At the HSE06 on r2SCAN geometries level, an O atom (bonded to 3 In; 2.70 Å from the defect) at an O vacancy holding one H (charge +1; as H on metal; the missing O was bonded to 2 In and 1 Ga; nearest metals In at 2.0 Å, Ga at 2.0 Å, In at 2.1 Å, Ga at 3.0 Å and In at 3.5 Å) in amorphous InGaZnO4 of low density (5.24 g/cm³) (remark: such values missed their lab check; a learned potential made the glass) shows a C_Q(¹⁷O) of 6.20 MHz.